{"formula": "NaAg₁₁Sb₄O₁₆", "sg": "P2", "xc": "SCAN", "remark": "doubtful: it includes the strain energy of another functional's geometry", "energy relative to the composition-weighted average of Ag₃SbO₄ and Na₃SbO₄ in their P4122 forms [meV/atom]": 0.270}